Computed values

| Formula | Space group | Theory | Remark | ΔE_mix vs. C2/c NaGaSi2O6 and C2/c NaGaGe2O6 [meV per atom] |
|---|---|---|---|---|
| ordered NaGaSi0.5Ge1.5O6 | P1 | GGA-PBE | doubtful: it includes the strain energy of another functional's geometry | 3.877 |